Calculated properties

wurtzite GaN (space group P63mc), interstitial H, charge +1, no free-carrier scattering, 1e20 defects/cm³ by PBEsol (partly with r2SCAN force constants) + T-matrix and Boltzmann transport (remark: the same calculation in r2SCAN missed its lab check on dopants that give free carriers; the defect's scattering is probably a little low; rough, as an atom is too loosely held to be harmonic) => average inverse phonon lifetime due to defects at 1 THz 1.3 ns⁻¹, average inverse phonon lifetime due to defects at 1.5 THz 12 ns⁻¹, average inverse phonon lifetime due to defects at 2 THz 120 ns⁻¹, average inverse phonon lifetime due to defects at 3 THz 98 ns⁻¹, average inverse phonon lifetime due to defects at 4 THz 59 ns⁻¹, average inverse phonon lifetime due to defects at 6 THz 55 ns⁻¹
Si(110), with one H on each top Si atom, C atom (in CHF2; bonded to H and 2 F, and to Si of the surface) of reacted CF2 (turned into CHF2 (with H from the slab, on Si)), coverage 0.80 per nm² by r2SCAN+rVV10 (remark: other products may be lower) => r(C-H) 1.09 Å, r(C-F) 1.38 Å, length of the C-Si bond to the substrate 1.96 Å, z coordinate relative to the highest non-hydrogen atom of the slab without adsorbate 1.6 Å
gas-phase dissociative ionization e⁻ + Ti(NH2)3(NMe2) → Ti(NH2)3 + NMe2⁺ + 2 e⁻ by B2GP-PLYP-D3(BJ)//ωB97X-D3(BJ) (remark: not checked against measurements; a ground state's spin is unsure; the ion is taken intact, though it has a lower isomer) => thermochemical threshold E_th(0 K) 12.19 eV
Co(0001) with adsorbed CF₄ and no other surface species or termination layer, not dissociated, surface concentration 1.19E14 cm-2 by r2SCAN+rVV10 => shortest nonbonded F···Co distance between adsorbate F and surface Co 3.24 Å, largest change in C-F bond length on adsorption -0.002 Å
clean, distorted cubic TaN(100) surface, S atom (bonded to H and C, and to Ta of the surface) of intact adsorbed EtSH, coverage = 0.65/nm2 by r2SCAN ΔSCF on r2SCAN+rVV10 geometries (remark: its lab check passed, but had no case like this; the thin slab distorts; the surface is metastable, as it has a lower form; the slab is probably too thin, so it may be 0.4 eV off) => binding energy of the S 2p3/2 photoemission line (zero at the Fermi level, calibrated using one measured line) 164.25 eV
a-Al₂O₃/a-In₃GaZn₂O₈ stack, O atom (bonded to 1 H at 0.97 Å, 1 Al at 1.96 Å and 2 In at 2.19 to 2.46 Å; bonded to the added H; 0.5 Å into the amorphous Al2O3 from the interface) at interstitial H (charge +1; 1.2 Å into the amorphous Al2O3 from the interface) in a stack by r2SCAN ΔSCF on HSE06 geometries (remark: atoms' shifts narrowly missed their lab check; one small model of the interface; includes a wider rearrangement of the stack) => O 1s core-level shift (CLS) referenced to the same atom in the defect-free cell 2.10 eV
amorphous InGaZnO4 of low density (4.75 g/cm³), In atom (neighbours O at 2.12, 2.15, 2.17, 2.20 and 2.23 Å; nearest metal Zn at 3.17 Å; 4.34 Å from the defect) at interstitial H (charge 0; as H on metal; nearest metals Zn at 1.7 Å, Ga at 2.0 Å, Zn at 3.3 Å, Zn at 3.7 Å and In at 3.7 Å) by r2SCAN (remark: a learned potential made the glass; the structure isn't a minimum in HSE06; this method's Ga and In couplings were 30 to 70% too small in two measured radicals; the isotropic part lacks core polarization; this form is never the stable one in HSE06) => isotropic ¹¹⁵In HFCC -49.2 MHz, ¹¹⁵In hyperfine interaction along the principal axis of weakest coupling -48.1 MHz, principal ¹¹⁵In hyperfine coupling constant of intermediate magnitude -49.6 MHz, ¹¹⁵In A-tensor principal value (largest by absolute value) -49.9 MHz
amorphous In-Ga-Zn oxide (In:Ga:Zn = 2:1:1), O atom (bonded to 2 Ga and 1 Zn at 1.83 to 2.03 Å), defect-free, quenched sample 7 by LAK on r2SCAN geometries (remark: such values missed their lab check; a learned potential made the glass) => NQCC C_Q for ¹⁷O -4.01 MHz
C migration (inward) at C54 TiSi₂(111) (Si termination), axes a < b < c, 1.5 C atoms/nm², from its most stable site on the surface to that up to 2.15 Å deep by r2SCAN+rVV10 + harmonic transition-state theory on rescaled rev-vdW-DF2 geometries and vibrations (remark: not checked against measurements; the clean surface is partly reconstructed; a host atom moved far off its site) => log10 of the rate coefficient in 1/s at 200 °C -3.3, log10 of the rate coefficient in 1/s at 300 °C -0.4, log10 of the rate coefficient in 1/s at 400 °C 1.6
monoclinic HfO2 (space group P21/c), S on O's site next to interstitial H, charge -1, on the O site with 3 Hf at 2.04 to 2.14 Å, atom: S with 5 Hf at 2.38 to 3.14 Å and 9 O at 2.62 to 3.07 Å, part of the defect by r2SCAN => S Bader charge q (ground state) -1.10 e
titanium nitride (TiN) (space group Fm-3m, cubic), Ni diffusion by exchange with a vacancy, substitutional on the N site, paired with V_N by RPBE on r2SCAN geometries (remark: the same calculation in r2SCAN missed its lab check) => activation energy of diffusion at a fixed vacancy concentration 2.42 eV
δ-yttrium dihydride, structure optimized with r2SCAN by PBEsol + Boltzmann transport with a constant mean free path (remark: not checked against measurements) => [ρ(B) − ρ(0)]/ρ(0) (orbital, B ⊥ J, mean of three axes, Bλ = 100 T nm) 0.063 %, [ρ(B) − ρ(0)]/ρ(0) (orbital, B ⊥ J, mean of three axes, Bλ = 1000 T nm) 5.4 %, longitudinal orbital magnetoresistance Δρ/ρ at Bℓ = 100 T nm, averaged over three axes 0.057 %, longitudinal orbital magnetoresistance Δρ/ρ at Bℓ = 1000 T nm, averaged over three axes 4.7 %
W(110) (clean surface), HfCl4 adsorbed on a full inhibitor layer of thiophene (bound by thiophene → C4H4S*; 2.7 per nm²), less one molecule per cell,, 1.48 nm² surface unit cell, gas-phase pressure of 10 Pa by transition-state theory on r2SCAN+rVV10 (remark: not checked against measurements; with estimated vibrations) => log10(equilibrium coverage) of the molecularly adsorbed species at 250 °C, as a fraction of sites and with reactions neglected 0.0
loss of neutral OH from SnO(OH)⁻ to form SnO⁻ in the gas phase by ωB97M-V//ωB97X-D3(BJ) (remark: not checked against measurements) => reaction energy for dissociation at 0 K 4.08 eV
an SnS-type monolayer of SnSe, at -2% biaxial strain, relaxed from a polar start by LDA (remark: not checked against measurements; it has no polar well) => armchair lattice constant 4.113 Å, zigzag lattice constant 4.114 Å, thickness from atomic positions (z_max − z_min) 2.76 Å, cation off-centering along the armchair direction -0.001 Å, σ_armchair (2D, tension positive) -2.01 N/m, 2D membrane stress in the zigzag (ZZ) direction (+ tensile, − compressive) -2.01 N/m
W native oxide, modeled as a-WO₃ with 4.1 OH/nm², reaction [C4H9O3P]H* + MoCl5 → [C4H9O3P]MoCl4* + HCl at a full inhibitor layer of butylphosphonic acid (bound by BuPO3H2 + OH* → PC4H10O3* + H2O; 1.4 per nm²), 1.46 nm² surface unit cell, gas-phase pressure of 10 Pa by transition-state theory on optB88-vdW//r2SCAN+rVV10 (remark: not checked against measurements; no saddle was found; one patch of a glass that a learned potential made; the products lie above the transition state; with estimated vibrations) => log10 of the reaction probability at 400 °C -3.7
alpha-tin monoxide, Ta incorporated on the Sn sublattice (TaSn) by r2SCAN+rVV10 with HSE06 band edges + a hydrogenic model with r2SCAN's band mass (remark: an unsure finite-size correction; spin-orbit coupling matters here, and is left out; less sure for a partly filled d or f shell; this method missed its lab check) => donor level (+/0) above E_v 0.26 eV, donor level (+/0) below E_c 0.01 eV
Cl⁻ formation from gaseous CF₂ClCF₂Cl by electron-induced ion-pair dissociation, leaving CF₂ClCF₂⁺, parent molecule: 1,2-dichlorotetrafluoroethane by B2GP-PLYP-D3(BJ)//ωB97X-D3(BJ) (remark: not checked against measurements) => thermochemical threshold E_th(0 K) 8.91 eV
an adlayer of tmm on Al-terminated RuAl(100), 1.07 nm² cell, tmm: trimethylenemethane by optB88-vdW//rev-vdW-DF2 (remark: not checked against measurements; a forced packing, past saturation) => E_form per adsorbate (mean, 4.7 nm⁻², reference states CH₄(g), H₂(g)) 3.66 eV, E_form per adsorbate (mean, 5.6 nm⁻², reference states CH₄(g), H₂(g)) 4.36 eV
an O vacancy near the interface of Al2O3 on GaN(0001), 1.7 Å into the amorphous Al2O3 from interface 2, the N face, (000-1), of GaN against Al2O3, at a site bonded to 3 Al by r2SCAN (remark: one site in one model; shallow levels aren't counted; the defect moves or rebonds away from this site; a lower structure may be missing) => lowest-energy charge state with the Fermi level at the GaN valence band edge 2 e, stable defect charge state at E_F = E_C of GaN 0.00 e
gas-phase dissociative ionization e⁻ + YCp2 → YCp⁺ + Cp + 2 e⁻ by PBE0-D3(BJ)//ωB97X-D3(BJ) (remark: not checked against measurements) => thermochemical threshold E_th(0 K) 9.59 eV
Al(N(CH3)2)2(iPr-amd) adsorbed on Al/Co-terminated CoAl(110), iPr-amd: N,N'-diisopropylacetamidinate by detailed balance with unit sticking on rev-vdW-DF2 (remark: this method missed its lab check on binding energies) => log10 k_des (s⁻¹) at 200 °C 2.2, log10 k_des (s⁻¹) at 300 °C 5.7, log10 k_des (s⁻¹) at 400 °C 8.1
F-covered α-cristobalite SiO₂(101) (F coverage = 4.9 nm⁻²), Cl atom (bonded to Al; one of 3 alike) of intact adsorbed AlCl3, coverage = 0.61/nm2 by HSE06 ΔSCF on r2SCAN+rVV10 geometries (remark: not checked against measurements) => Cl 2p3/2 core-level shift (CLS) from the line of Cl bound to Al in gas-phase AlCl₃ -1.29 eV
Al2O3 on Al0.25Ga0.75N(0001), O vacancy (charge +2; 2.9 Å into the amorphous Al2O3 from the interface at the N face (000-1) of Al0.25Ga0.75N; nearest its centre are Al at 2.2 Å, O at 2.2 Å and Al at 2.3 Å) in a stack by PBEsol on HSE06 geometries (remark: atoms' shifts narrowly missed their lab check; one small model of the interface; the glass has partly ordered; includes a wider rearrangement of the stack; atoms move off their sites) => Al 2p ΔBE due to the defect (initial state, single atom, r = 2.2 Å from the defect centre) 0.82 eV, O 1s ΔBE due to the defect (initial state, single atom, r = 2.2 Å from the defect centre) 1.35 eV, Al 2p ΔBE due to the defect (initial state, single atom, r = 2.3 Å from the defect centre) 1.42 eV, O 1s ΔBE due to the defect (initial state, single atom, r = 2.5 Å from the defect centre) 1.09 eV, O 1s ΔBE due to the defect (initial state, single atom, r = 2.6 Å from the defect centre) 1.10 eV, O 1s ΔBE due to the defect (initial state, single atom, r = 2.7 Å from the defect centre) 0.59 eV
In-Ga-Zn oxide (amorphous, 1:3:2 metal atomic ratio), Ga atom (bonded to 4 O; 2.38 Å from the defect) at an O vacancy (charge +2; the missing O was bonded to 2 In and 1 Ga; nearest metals Ga at 2.0 Å, Ga at 2.4 Å, In at 2.4 Å, In at 3.0 Å and Ga at 3.0 Å) by LAK on r2SCAN geometries (remark: such values missed their lab check; a learned potential made the glass; includes a lasting rearrangement of the glass) => NQCC C_Q for Ga-71 20.6 MHz
gas-phase addition MoO2(acac)2 + NH3 → MoO(acac)2(NH2)(OH), acac: acetylacetonate by r2SCAN-D4//ωB97X-D3(BJ) (remark: not checked against measurements) => Δ‡H at 298 K (singlet PES, referenced to separated reactants) 111.6 kJ/mol
dissociation of adsorbed TaCl₂ into TaCl* and Cl* on Si-terminated TaSi₂(10-12) by optB88-vdW//rev-vdW-DF2 (remark: this method puts whole depositions too far uphill) => reaction energy at infinite separation of the adsorbed species -0.08 eV
H₂O + GeH(GeH₃)(SiH₃)₂ reaction yielding GeH₄ + GeH(OH)(SiH₃)₂ in water, undissociated species, c = 1 mol/L, pure H2O as implicit solvent only by PBE0-D3(BJ)/SMD//B3LYP-D4 (remark: checked against only a few measurements) => ΔG at 25 °C 32.5 kJ/mol
amorphous In-Ga-Zn oxide (In:Ga:Zn = 5:1:6), O atom (neighbours Zn at 1.97 Å (which has 4 O), Zn at 2.06 Å (5 O), In at 2.09 Å (6 O)), defect-free, quenched sample 3, 1 eV broadening, energy scale calibrated to ZnO's measured peak by LAK with a full core hole on r2SCAN geometries (remark: such values missed their lab check; a learned potential made the glass) => O K-edge NEXAFS peak position (5th of 5) 546.1 eV
gas-phase reaction VCl4 + H2O → VCl3(OH) + HCl by PBE0-D3(BJ) => size of the imaginary frequency along the reaction coordinate at the transition state 857 cm-1, d(O-H) of the breaking bond in the transition state 1.259 Å, d(V-Cl) of the breaking bond in the transition state 2.629 Å, Cl···H separation in the TS structure for the nascent bond 1.489 Å, V···O separation in the TS structure for the nascent bond 1.854 Å
aqueous-phase Si–H bond breaking induced by OH⁻ in the Si(GeH₃)(SiH₃)(OH)–H cluster representing SiGe, with 3 extra explicit water molecules and 1 M etchant, via an associative route by ωB97M-V/C-PCM//B3LYP-D4 (remark: this method missed its lab check) => relative Gibbs energy of the pre-reactive complex (25 °C, separated reactants as zero) -17.3 kJ/mol, relative Gibbs energy of TS1 (Si-O bond forming and H transfer, 25 °C, separated reactants taken as zero) 30.4 kJ/mol, ΔG(INT) vs. separated reactants (adduct, 25 °C) -9.3 kJ/mol, Gibbs free energy of TS2 (Si–H cleavage and 2 H transfers) relative to the separated reactants at 25 °C 27.4 kJ/mol, free energy of the product complex with respect to the isolated reactants at 25 °C -92.6 kJ/mol
the gas-phase dissociation ZrMeF → ZrMe + F by CCSD(T)//ωB97X-D3(BJ) (remark: not checked against measurements; a ground state's spin is unsure; spin-contaminated) => BDE at 0 K 6.62 eV